{"compound": "open-framework Si (Si24)", "space_group": "Cmcm", "system": "-0.5% biaxial strain in the (010) plane", "experimental value": "unstrained Si (orthorhombic o-Si24 (CAS zeolite type), Cmcm): band gap = 1.3 eV (quasidirect, approximate)", "method": "DD-r2SCANH", "calculated band gap [eV]": 1.1}
{"compound": "Co2NbSi2", "space_group": "Fmmm", "method": "r2SCAN-L", "calculated band gap [eV]": 0.0}
{"compound": "AgCuHfSe3", "space_group": "Cmcm", "system": "on the lattice of InCuHfSe3", "method": "r2SCAN", "calculated band gap [eV]": 0.4}
{"compound": "BaCu2HfS4", "space_group": "I222", "system": "-2.4% uniaxial strain along [100]", "method": "evGW0@r2SCAN", "calculated band gap [eV]": 2.2}
{"compound": "GaHS", "space_group": "P-6m2", "method": "HISS", "calculated band gap [eV]": 0.0}
{"compound": "chromium ditelluride", "space_group": "Pa-3", "method": "HSE06", "calculated band gap [eV]": 0.0}
{"compound": "half-Heusler PtSnZr", "method": "HSE06", "calculated band gap [eV]": 1.3}
{"compound": "Cu2O4Si", "space_group": "I-42d", "system": "-0.8% biaxial strain in the (001) plane", "method": "LDA+U", "remark": "doubtful: the gap is so narrow that the bands may be crossed or inverted", "calculated band gap [eV]": 0.1}
{"compound": "Al3CCo8", "space_group": "P422", "method": "LDA", "calculated band gap [eV]": 0.0}
{"compound": "CFe2Ga2Y", "space_group": "P4/mmm", "system": "+1.5% biaxial strain in the (001) plane", "method": "SOGGA", "calculated band gap [eV]": 0.0}
{"compound": "Au2GeHgS2Te2", "space_group": "C2", "system": "on the lattice of Ag2HgGeS2Te2", "method": "r2SCAN", "calculated band gap [eV]": 1.2}
{"compound": "MoPt3", "space_group": "P4/mmm", "method": "LDA", "calculated band gap [eV]": 0.0}
{"compound": "ordered PbGeS0.5Te1.5", "space_group": "R3m", "method": "LDA", "calculated band gap [eV]": 0.6}
{"compound": "SnTeH2", "space_group": "R-3m", "method": "rVV10", "calculated band gap [eV]": 0.0}
{"compound": "ordered BaLaAs0.5P0.5", "space_group": "Imma", "method": "HSE03", "calculated band gap [eV]": 0.0}
{"compound": "AuLiO2Te2Y2", "space_group": "P-4m2", "system": "+2.4% uniaxial strain along [100]", "method": "HSE06", "calculated band gap [eV]": 1.4}